an adatom of Al on the Se face on free-standing monolayer WSSe (Janus 2H) was studied in r2SCAN+rVV10 (remark: such values missed their lab check), where its donor level (+/0) above E_v equals 1.29 eV, its donor level (+/0) below E_c equals 0.56 eV, its Fermi-level position of the +1/0 charge-state transition, with the vacuum level as zero equals -4.38 eV, its acceptor level (0/−) above E_v equals 2.15 eV, its acceptor level (0/−) below E_c equals -0.29 eV and its Fermi-level position of the 0/-1 charge-state transition, with the vacuum level as zero equals -3.52 eV.
Within r2SCAN, a defect pair of a Ba atom occupying a Hf lattice site and a F atom occupying an O lattice site in baddeleyite-type hafnium oxide (most stable geometry for each charge state) (remark: its two charges lie on unlike sites or axes; one charge would lose its carrier to a band; not checked against measurements) is found to have a transition level (−/3−) above E_v of 4.78 eV, a shift per unit pressure of the (-1/-3) defect level measured from the valence band edge, E_T − E_V of 13 meV/GPa and a pressure coefficient of the depth of the (-1/-3) charge transition level below the conduction band edge of -8 meV/GPa.
Within HSE06, a Sr atom occupying a Zr lattice site in monoclinic zirconia (μ_tot(q = 0) = 0 μB, μ_tot(q = -1) = 1 μB, q = -1 in a metastable atomic configuration) (remark: one charge is never the lowest (negative U)) is found to have an acceptor level (0/−) above E_v of 1.77 eV and an acceptor level (0/−) below E_c of 3.52 eV.
Within HSE06, Ru on Mg's site in Mg3CdTe4 (P-43m) (an ordered alloy) (remark: spin-orbit coupling matters here, and is left out; less sure for a partly filled d or f shell; the host's gap may be too narrow) is found to have a double donor level (2+/+) above E_v of 0.31 eV, a double donor level (2+/+) below E_c of 2.44 eV, a donor level (+/0) above E_v of 0.69 eV, a donor level (+/0) below E_c of 2.06 eV, an acceptor level (0/−) above E_v of 1.72 eV and an acceptor level (0/−) below E_c of 1.04 eV.
Within DD-RSH-CAM + a hydrogenic model with r2SCAN's band mass, Se on As's site in Al8SbAs7 (F-43m) (an ordered alloy, on the 24g site with 4 Al neighbours at a mean 2.47 Å) (remark: this method missed its lab check) is found to have a donor level (+/0) above E_v of 1.75 eV and a donor level (+/0) below E_c of 0.03 eV.
Within r2SCAN, a defect pair of a Zr atom occupying a Si lattice site and a missing Si atom in low quartz (silica) (N↑ − N↓ equivalent to 1 μB at q = +1 and 0 μB at q = 0) (remark: this method missed its lab check) is found to have a donor level (+/0) above E_v of 0.32 eV and a donor level (+/0) below E_c of 6.29 eV.
Mg on Zn's site next to a vacancy of In in InGaZnO4 (P2/m) (with its cations ordered, on the In site with 6 O neighbours at a mean 2.19 Å, net spin 1 μB at charge 0 and 2 μB at charge -1, in a metastable form at charge 0) was studied in HSE06 (remark: the same atoms are lower as another defect; may be a broken-symmetry spin state; the pair isn't bound at some charges; depends on the cell's size), where its acceptor level (0/−) above E_v equals 0.26 eV and its acceptor level (0/−) below E_c equals 2.76 eV.
A defect pair of a Be atom occupying a Ga lattice site and a Mg atom occupying a Ga lattice site in wurtzite gallium nitride (N↑ − N↓ equivalent to 1 μB at q = +1 and 0 μB at q = 0) was studied in r2SCAN (remark: one charge is never the lowest (negative U); the spin is unsure; one charge would lose its carrier to a band; this method missed its lab check), where its donor level (+/0) above E_v equals -0.10 eV and its donor level (+/0) below E_c equals 2.47 eV.
Within DD-r2SCAN, a defect pair of a Be atom occupying a Si lattice site and a Ti atom occupying a Si lattice site in 4H-silicon carbide (most stable geometry for each charge state) (remark: not checked against measurements) is found to have a double acceptor level (−/2−) above E_v of 1.27 eV, a shift per unit pressure of the (-1/-2) defect level measured from the valence band edge, E_T − E_V of -3 meV/GPa and a pressure coefficient of the depth of the (-1/-2) charge transition level below the conduction band edge of 6 meV/GPa.
A Ta atom occupying a Sb lattice site in stibnite antimony trisulfide (at the 4c position, 5 × S at ⟨d⟩ = 2.70 Å) was studied in G0W0 from r2SCAN + r2SCAN+rVV10 relaxation energies (remark: a lower state may be missing; spin-orbit coupling matters here, and is left out; less sure for a partly filled d or f shell; not converged with the cell's size; not checked against measurements), where its double donor level (2+/+) above E_v equals 1.47 eV.
Within DD-r2SCAN, a Ca atom occupying an Y lattice site in cubic yttrium oxide (Ia-3) (6-fold O-coordinated Y site, mean distance 2.28 Å, total magnetic moment 2 μB for q = +1 and 1 μB for q = 0) (remark: the same atoms are lower as another defect; the host itself traps this carrier about as well) is found to have a donor level (+/0) above E_v of 1.11 eV and a donor level (+/0) below E_c of 5.70 eV.
Within r2SCAN, a substitutional Mg dopant in diamond (carbon) (N↑ − N↓ equivalent to 1 μB at q = -1 and 0 μB at q = -2) (remark: this method missed its lab check) is found to have a double acceptor level (−/2−) above E_v of 2.52 eV and a double acceptor level (−/2−) below E_c of 1.84 eV.
An Au atom occupying a Ga lattice site in monoclinic gallium oxide (6-fold O-coordinated Ga site, mean distance 2.00 Å, total magnetic moment 1 μB for q = -1 and 0 μB for q = -2) was studied in HSE06 (remark: it has rearranged away from the named sites), where its double acceptor level (−/2−) above E_v equals 3.61 eV and its double acceptor level (−/2−) below E_c equals 0.60 eV.
Nb on Mo's site beside Cl on S's site in free-standing monolayer 2H-MoS2 was studied in r2SCAN+rVV10+SOC (remark: such values missed their lab check), where its acceptor level (0/−) above E_v equals 1.99 eV, its acceptor level (0/−) below E_c equals -0.26 eV and its Fermi-level position of the 0/-1 charge-state transition, with the vacuum level as zero equals -4.13 eV.
Within DD-RSH-CAM, a B atom occupying an O lattice site in sinoite (disilicon dinitride oxide) (remark: the host's gap may be too wide) is found to have a double acceptor level (−/2−) above E_v of 6.38 eV and a double acceptor level (−/2−) below E_c of 1.74 eV.
Y-for-B substitution in a suspended h-BN monolayer was studied in dielectric-dependent range-separated hybrid r2SCAN (remark: the electrons may not be bound; such values missed their lab check), where its acceptor level (0/−) above E_v equals 5.95 eV and its Fermi-level position of the 0/-1 charge-state transition, with the vacuum level as zero equals -1.89 eV.
A Cd atom occupying a B lattice site in zinc-blende boron arsenide was studied in HSE06 (remark: not converged with the cell's size; not checked against measurements), where its acceptor level (0/−) above E_v equals 0.50 eV and its acceptor level (0/−) below E_c equals 1.33 eV.
A Ti atom occupying a Hf lattice site in HZO (HfZrO4) (Pc) (N↑ − N↓ equivalent to 1 μB at q = -1 and 2 μB at q = -2) was studied in r2SCAN (remark: this method missed its lab check), where its double acceptor level (−/2−) above E_v equals 4.23 eV and its double acceptor level (−/2−) below E_c equals 0.24 eV.
Within DD-PBE0 on r2SCAN geometries, an Ni atom inserted into amorphous AlN (lowest-energy site per supercell, averaged over supercells) (remark: not checked against measurements; a learned potential made the glass; charge or spin leaves the guest in some cells) is found to have a triple donor level (3+/2+) above E_v of 0.18 eV and an acceptor level (0/−) above E_v of 3.25 eV.
one additional Ni atom in a low-density amorphous SiO2 network (lowest-energy site per supercell, averaged over supercells) was studied in r2SCAN+rVV10 on r2SCAN geometries (remark: not checked against measurements; the glass is a bond-switching model), where its double donor level (2+/+) above E_v equals 1.32 eV, its donor level (+/0) above E_v equals 3.90 eV and its acceptor level (0/−) above E_v equals 4.94 eV.
Within HISS, interstitial O in wurtzite AlN (P63mc) (net spin 0 μB at charge 0 and 1 μB at charge -1) (remark: one charge is never the lowest (negative U); this method missed its lab check) is found to have an acceptor level (0/−) above E_v of 4.53 eV and an acceptor level (0/−) below E_c of 2.09 eV.
A Pb atom occupying an Al lattice site in gallium aluminum phosphide (Ga3AlP4) (P-43m) (chemically ordered alloy) was studied in DD-RSH-CAM (remark: spin-orbit coupling matters here, and is left out; this method missed its lab check), where its donor level (+/0) above E_v equals 1.90 eV and its donor level (+/0) below E_c equals 0.48 eV.
Within r2SCAN with HSE06 band edges, an Au atom occupying a Ti lattice site in rhombohedral barium titanate (remark: spin-orbit coupling matters here, and is left out; less sure for a partly filled d or f shell; a charge may not be stable; the host's gap is unsure) is found to have a donor level (+/0) above E_v of 1.77 eV, a donor level (+/0) below E_c of 2.19 eV, an acceptor level (0/−) above E_v of 1.88 eV and an acceptor level (0/−) below E_c of 2.08 eV.
Within HSE06, the Pd interstitial in alpha-quartz germanium dioxide (P3121) (remark: a lower state may be missing; less sure for a partly filled d or f shell; the host's gap may be too narrow; this method missed its lab check) is found to have an acceptor level (0/−) above E_v of 5.04 eV and an acceptor level (0/−) below E_c of 0.55 eV.